Calculated properties

compound	symmetry	system	lab value	theory	remark	result
cubic PtEuGe	P2₁3	(0 0 1) surface, film thickness 12.9 Å	-	DFT (r2SCAN)	-	DOS within ~0.2 eV of EF 1.454 states/eV per atom; spin polarization P close to the Fermi level 72.33 %; maximum local spin moment 6.899 Bohr magnetons
rhombohedral PdTe	R3m	(112̄0) surface, film thickness 16.6 Å	-	hybrid DFT (HSE06)	doubtful: it includes the strain energy of another functional's geometry	surface energy γ 0.34 J/m2
Mg2Cd2S3Te	R3m	(11-20) surface, 10.5 Å film	-	DFT-PBEsol	-	surface energy γ 0.39 J/m2
hexagonal Al₃AgSc₃Ge₂	P6̄2m	-	-	hybrid DFT (HSE06)	-	calculated energy gap 0.00 eV
hexagonal GaMnTiC	P6̄m2	-	-	r2SCAN+rVV10	-	DOS within ~0.4 eV of EF 0.601 states/eV per atom; spin polarization P close to the Fermi level 8.57 %; maximum local spin moment 2.292 Bohr magnetons
K4Sr3CdBi4	I-42m	-	-	GW (G0W0@r2SCAN)	-	calculated energy gap 1.10 eV
Mg2Pb2TeSSe2	P-1	-	-	DFT (LDA)	doubtful: it includes the strain energy of another functional's geometry	mixing enthalpy with respect to C2/m MgPbSSe and C2/m MgPbTeSe 31.18 meV/atom
Ta3NbW4	Pmmm	-	-	DFT-PBEsol	-	DOS within ~0.4 eV of EF 0.733 states/eV per atom; GH 79.08 GPa; isotropic Young's modulus in the Voigt–Reuss–Hill (VRH) scheme 215.4 GPa; Hill-averaged Poisson ratio 0.362
NbMoSe4	C2/m	sheet, 2 layers	-	r2SCAN+D3(BJ)	-	DOS within ~0.2 eV of EF 0.536 states/eV per atom
monoclinic Mo₃S₂Se₃Te	Cm	two-dimensional (2D) nanosheet, 1-layer slab	-	rev-vdW-DF2	doubtful: it includes the strain energy of another functional's geometry	ΔHf -0.61 eV per atom
orthorhombic Ni₆PtCo₂Fe₃	Pmm2	-	-	r2SCAN+rVV10	-	DOS within ~0.4 eV of EF 0.546 states/eV per atom; spin polarization P close to the Fermi level -48.52 %; maximum local spin moment 3.180 Bohr magnetons
trigonal Bi₂ZnSr₆	P31m	-	-	DFT (r2SCAN)	-	DOS within ~0.4 eV of EF 0.671 states/eV per atom
monoclinic AlGa₄P₄Sb	Cm	(0 1 0) surface, film thickness 7.9 Å	-	hybrid DFT (HSE06)	-	calculated lowest direct bandgap 2.000 eV
hexagonal SnAuSc	P6̄2m	-	-	DFT-PBEsol	-	ΔHf -0.68 eV per atom
trigonal Si₁₁C	P3m1	Ge substituting for C (GeC), substitution level 1/4	-	DFT-PBEsol	-	substitution energy -2.78 eV
orthorhombic Al₄AgCuCo₂	C222	-	-	DFT (r2SCAN)	-	polycrystalline shear wave velocity 3.573 km s⁻¹; θD from elastic constants 504.9 K
CoPd4Ni4	I4/mmm	-	-	EAM (force field)	-	volume per atom 12.9 Å³ per atom
D022 Al₃Ta	I4/mmm	La substituting for Ta (LaTa), substitution level 1/9	-	DFT (r2SCAN)	-	substitution energy 2.33 eV
triclinic InNaP	P1̄	-	-	DFT (r2SCAN)	-	volume per atom 25.2 Å³ per atom
orthorhombic Ag₂SiTe₃	Cmc2₁	(0 1 0) surface, film thickness 7.6 Å	-	hybrid DFT (HSE06)	-	mean distance to the closest neighbouring atom 2.556 Å; slab thickness d between the centres of the outermost atoms 5.024 Å; smallest interatomic separation 2.384 Å
cubic Fe₅Ge₃	Im3̄m	-	-	DFT (LDA)	doubtful: it includes the strain energy of another functional's geometry	ΔHf -0.10 eV per atom
monoclinic Cu₃NiPt₂	C2/m	(1 1 0) surface, film thickness 10.1 Å	-	DFT-PBEsol	-	work function φ 4.86 eV
rhombohedral TiCaO₃	R3̄	neutral interstitial O (Oᵢ), 40-atom supercell, elemental reference states	-	rSCAN	doubtful: it includes the strain energy of another functional's geometry	formation energy 1.13 eV
tetragonal Pt₅V₄Nb	P4/mmm	(1 1 0) surface, film thickness 7.6 Å	-	r2SCAN+SOC	doubtful: it includes the strain energy of another functional's geometry	surface energy γ 2.76 J/m2
monoclinic ZrS₂Br₂	C2/m	-	-	r2SCAN+D3(BJ)-ATM	-	directional harmonic mean hole mass ⟨1/mh*⟩⁻¹ 2.887 m₀
triclinic La₆As₂P₃Se	P1̄	neutral As-on-P antisite (AsP) (site 2 of 2), supercell of 36 atoms	-	hybrid DFT (HSE06)	-	DOS within ~0.4 eV of EF 0.186 states/eV per atom
tetragonal Bi₂IrSc₄	I4/mcm	(1 0 0) surface, film thickness 11.0 Å	-	SOGGA	doubtful: it includes the strain energy of another functional's geometry	surface energy γ 1.26 J/m2
LaPdIn	P31m	neutral Pd-on-La antisite, 27-atom cell	-	DFT-PBEsol	-	DOS within ~0.4 eV of EF 0.654 states/eV per atom
monoclinic Pd₂Ba₃Ge₄	C2/m	-	-	DFT (r2SCAN)	-	smallest interatomic separation 2.478 Å
RuIr3	P63/mmc	(10-11) surface, 9.6 Å film	-	hybrid DFT (HSE06)	doubtful: it includes the strain energy of another functional's geometry	surface energy γ 3.07 J/m2
monoclinic MgGeP₂O₈	C2/m	neutral Mg-on-Ge antisite (MgGe), 48-atom supercell, elemental reference states	-	DFT-PBEsol	-	formation energy 0.62 eV
21R-SiC	-	-	band gap 2.86 eV (21R, exciton energy gap, at 4.2 or 6 K)	evGW@r2SCAN	-	calculated largest Eg near the Fermi energy 2.840 eV; calculated energy separation between the highest filled and lowest empty states 2.840 eV